Calculated properties

- LiV3O8 [P21/m]: DD-r2SCANH computed band gap Eg 4.0 eV
- cesium monouranate [I4/mmm]: r2SCAN+rVV10 density 6.65 g/cm³, decomposition energy ΔEd (compound minus competing phases) -107 meV/atom, cohesive energy per atom 5.59 eV per atom; vs expt.: density 6.59 g/cm³ (ceramic, 298 K, theoretical density from X-ray lattice parameters, spark plasma sintered sample, powder XRD)
- GeSiTe₃ [R3̄]: r2SCAN+rVV10 formation energy -0.1 eV per atom
- Co₃Ga₄Mn [P4/mmm], neutral V_Mn defect, manganese chemical potential at its upper limit: r2SCAN defect formation energy 0.4 eV
- AlC₃V₄ MAX phase: r2SCAN density 5.33 g/cm³, decomposition energy ΔEd (compound minus competing phases) 13 meV/atom, cohesive energy per atom 6.24 eV per atom, N(EF) 0.39 per eV per atom; vs expt.: density 5.16 g/cm³ (theoretical density from lattice parameters)
- Ir₂WZn [Pmm2]: r2SCAN formation energy -0.1 eV per atom
- V64PtSi31C32 [P-6m2]: r2SCAN magnetization M 0.0 μB per atom
- Ga₁₃Rh₄ [C2/m]: r2SCAN magnetization M 0.0 μB per atom
- La₂NiZn [P2₁/m]: r2SCAN density 6.57 g/cm³, decomposition energy ΔEd (compound minus competing phases) 19 meV/atom, cohesive energy per atom 3.78 eV per atom, N(EF) 0.69 per eV per atom
- Ag2Al2Se3S [C2]: HSE06+D3 computed direct gap Eg^dir 2.63 eV, computed Eg (with SOC) 2.60 eV, density 4.91 g/cm³, decomposition energy ΔEd (compound minus competing phases) 4 meV/atom
- SrCaGe [Pnma], gap: HSE06, wavelength: 589, thickness: 500: r2SCAN with independent particles and HSE06's gap difference in optical absorption threshold between polarizations 0.74 eV, α at λ = 589 nm 50.19 per μm, theoretical maximum solar cell efficiency for a film 500 nm thick 26.9 %, IPA optical dielectric constant 12.52
- BaCu₂Sb₂ [P4/nmm]: r2SCAN+rVV10 area-averaged γ of the equilibrium crystal shape (ECS) 0.764 J/m2, degree of flatness of the equilibrium particle shape 1, equilibrium crystal shape (ECS) elongation 1.05, sphericity (Wulff construction) 0.95, formation energy at a particle size of 5 nm -0.417 eV per atom
- Al₄CoLa [Pmma]: r2SCAN rigidity modulus 65 GPa, modulus of elasticity 156 GPa
- Cu₁₆MnS₃₂Sn₈Zn₇ [I4̄]: r2SCAN (remark: the magnetic order is undecided) largest atomic magnetic moment 4.12 μB, volume magnetization μ0M 0.05 T, FM stabilisation energy against the most favourable competing order 0.0 meV per magnetic atom
- Al₂Co₄CrFe [R3̄m]: r2SCAN density 7.27 g/cm³, decomposition energy ΔEd (compound minus competing phases) 41 meV/atom, cohesive energy per atom 4.57 eV per atom, N(EF) 0.39 per eV per atom
- CuNi₆Zr₂ [C2/m], (021) slab, NM calculation: r2SCAN specific surface energy 2.3 J/m2